DFT results

Calculations on Cr on the Si site in C1 N4 Si2 (No. 41) with r2SCAN yield a nearest-neighbor Cr-N distance (charge state -1) of 1.93 Å, a magnitude of the Cr displacement from its lattice site for defect charge -1 of 0.25 Å, a nearest-neighbor Cr-N distance (charge state -2) of 1.99 Å and a magnitude of the Cr displacement from its lattice site for defect charge -2 of 0.31 Å.